{"formula": "reaction AlH(iPr-amd)* → AlH* + iPr-amd* on Al/Co-terminated CoAl(110)", "case": "iPr-amd: N,N'-diisopropylacetamidinate", "xc": "r²SCAN+rVV10//rev-vdW-DF2", "remark": "the same calculation in rev-vdW-DF2 missed its lab check; a much lower path may exist; DFT didn't follow the whole path; the slab's lower magnetic state isn't used", "ETS − EIS, with the adsorbed reactant as initial state [eV]": 2.54}
{"formula": "bare W(110) slab", "case": "reaction Mo(PhEt)2 → C16H19Mo* + H* (by C-H scission; Mo(PhEt)2 = bis(ethylbenzene)molybdenum) at a full inhibitor layer of pyridine (bound by pyridine → C5H4N* + ½ H2; 4.7 per nm²), less one molecule per cell,, 1.48 nm² surface unit cell, gas-phase pressure of 10 Pa", "xc": "transition-state theory on rev-vdW-DF2//r²SCAN+rVV10", "remark": "not checked against measurements; a spectator ligand has slipped on or left its metal; a structure isn't fully relaxed; other bonds change too; the inhibitors move aside, over an unknown barrier; with estimated vibrations", "base-10 logarithm of the reactive sticking coefficient, 250 °C": -5.9}
{"formula": "reaction Ir(C2H4)2(acac)(g) → Ir(s) + 2 C2H4(g) + 3/2 C2H2(g) + 2 CO(g) + 2 H2(g)", "case": "acac: acetylacetonate", "xc": "RPBE//rev-vdW-DF2", "remark": "this method missed its lab check, putting depositions too far uphill", "ΔEel for the reaction [eV]": 5.42, "Gibbs reaction energy at 200 °C, all gases at 1 bar each [eV]": -0.04, "Gibbs reaction energy at 300 °C, all gases at 1 bar each [eV]": -1.00, "Gibbs reaction energy at 400 °C, all gases at 1 bar each [eV]": -1.97}
{"formula": "the reaction CHCO* → CCO* + H* on Cu(111)", "xc": "r²SCAN+rVV10//rev-vdW-DF2", "remark": "not checked against measurements", "reaction energy for separately adsorbed reactants and products [eV]": -0.14}
{"formula": "reaction 2 Ni(dmap)2(g) + 2 SiHCl3(g) → Ni2Si(s) + 4 CH3N(CH3)CH2C(CH3)O(g) + SiCl4(g) + 2 H2(g) + 2 HCl(g)", "case": "dmap: 1-dimethylamino-2-propoxide", "xc": "ωB97M(2) with measured sublimation enthalpies and rev-vdW-DF2's formation energy of the solid", "remark": "the same calculation in ωB97M-V missed its lab check", "enthalpy change of the reaction at 298 K [eV]": 3.10}
{"formula": "4H-polytype SiC(11-20) covered by H", "case": "reaction SiCl2(g) + H* → SiHCl2* (insertion in a surface bond) at a surface Si atom, 1.07 nm² surface cell", "xc": "transition-state theory on ωB97M-V//r²SCAN+rVV10 with a CCSD(T) cluster correction", "remark": "not checked against measurements", "common logarithm of the barrier-crossing frequency per free site, in s⁻¹, from the gas at 1 Torr and 1100 °C": -0.4, "common logarithm of the barrier-crossing frequency per free site, in s⁻¹, from the gas at 1 Torr and 1350 °C": 0.0, "common logarithm of the barrier-crossing frequency per free site, in s⁻¹, from the gas at 1 Torr and 1600 °C": 0.3, "common logarithm of the rate constant in s⁻¹ for the adsorbed reactant to cross the barrier at 1100 °C": 8.8, "common logarithm of the rate constant in s⁻¹ for the adsorbed reactant to cross the barrier at 1350 °C": 9.3}
{"formula": "appearance of O⁺ from gaseous NOI under electron impact (co-products: NI + 2 e⁻)", "xc": "r²SCAN-D4//ωB97X-D3(BJ)", "remark": "not checked against measurements", "0 K thermochemical limit for the reaction [eV]": 19.27}
{"formula": "bixbyite In2O3", "case": "(N(O) + Ge(In)) complex, charge +3, spin 1/2, on the In site with 6 O at a mean 2.19 Å, about C1 symmetry, nucleus: N with 1 O at 1.35 Å and 1 Ge at 1.87 Å, part of the defect and with the most spin", "xc": "r²SCAN on HSE06 geometries", "remark": "in a test radical the isotropic part was over 25% off the all-electron value", "¹⁴N Fermi contact hyperfine constant [MHz]": 51.7, "nitrogen-14 anisotropic hyperfine parameter (A∥ − a)/2 [MHz]": 36.4}
{"formula": "bare Ru(0001) slab", "case": "(cyclopentadienyl)trimethoxohafnium adsorbed, 1.01 nm² supercell", "xc": "r²SCAN+rVV10", "adsorption-induced dipole moment per cell, positive if its positive end points away from the surface [e Å]": 0.73, "ΔΦ [eV]": -1.32, "shift in the adsorption energy due to zero-point vibrations [eV]": 0.04, "harmonic ΔS of adsorption at 250 °C and 1 bar [J/(mol K)]": -288}
{"formula": "Si2N2O", "sg": "Cmc21", "case": "O(N) center, charge -2, spin 1/2, about C1 symmetry, nucleus: O with 2 Si at 1.60 to 1.66 Å, 1.66 Å from the atom with the most spin", "xc": "PBEsol on HSE06 geometries", "remark": "this charge is never the stable one", "isotropic hyperfine interaction with the oxygen-17 nucleus [MHz]": -27.3, "A_dip(¹⁷O) (A∥ = A_iso + 2A_dip) [MHz]": -3.91, "¹⁷O quadrupole coupling constant [MHz]": -4.65, "integrated spin magnetization in the atom's Voronoi volume [electrons]": 0.034}
{"formula": "Σ13 (320)[001] symmetric tilt grain boundary in CsCl-type RhAl", "xc": "r²SCAN + Landauer transport", "remark": "this method missed its lab check on pure metals' clean boundaries", "area-normalized resistance [fΩ m²]": 3.98, "R̄ [%]": 62.8, "Landauer–Büttiker conductance per unit area [×10¹⁵ S/m²]": 0.1580}
{"formula": "reaction C2H2* → 2 CH* on Mo/Si-terminated tetragonal MoSi2(110)", "xc": "RPBE//rev-vdW-DF2", "remark": "not checked against measurements", "reaction energy for separately adsorbed reactants and products [eV]": -0.66}
{"formula": "gaseous AlMe2F", "xc": "PBE0-D3(BJ)", "R(Al-C), central atom-ligand [Å]": 1.942, "R(Al-F), central atom-ligand [Å]": 1.659, "IAO charge on the central Al [e]": 1.38, "Bader charge of the central Al atom [e]": 2.37}
{"formula": "gaseous CrCl4", "case": "name: chromium tetrachloride", "xc": "ωB97X-D3(BJ)", "stockholder (Hirshfeld) charge on Cr [e]": 0.52, "net charge on each Cl atom from Hirshfeld population analysis [e]": -0.13, "Cr Hirshfeld spin population": 1.88, "Hirshfeld ρs per Cl atom": 0.03}
{"formula": "clean (100) surface of TiN", "case": "tricarbonyl(trimethylenemethane)ruthenium adsorbed on a full inhibitor layer of methanethiol (bound by MeSH → CH3S* + ½ H2; 6.2 per nm²), 1.78 nm² supercell", "xc": "r²SCAN+rVV10", "remark": "not checked against measurements", "molecular adsorption energy, E(surface + molecule) − E(surface) − E(molecule) [eV]": -0.47}
{"formula": "amorphous HfO2 surface with an OH density of 6.7 nm⁻²", "case": "reaction triazole → C2H2N3* + H* (by N-H scission; triazole = 1,2,4-triazole), 1.19 nm² surface unit cell, gas-phase pressure of 10 Pa", "xc": "transition-state theory on HSE06-D3(BJ)//r²SCAN+rVV10", "remark": "r2SCAN+rVV10 missed its lab check on sticking probabilities; one patch of a glass that a learned potential made; the product can fall back, so it assumes a further step that takes 1 s; with estimated vibrations", "log10 of the net rate per site in s⁻¹ at 150 °C, ignoring competing reactions": -3.3, "log10 of the net rate per site in s⁻¹ at 250 °C, ignoring competing reactions": -2.8, "log10 of the net rate per site in s⁻¹ at 350 °C, ignoring competing reactions": -4.0, "log10 of the net rate per site in s⁻¹ at 450 °C, ignoring competing reactions": -5.3}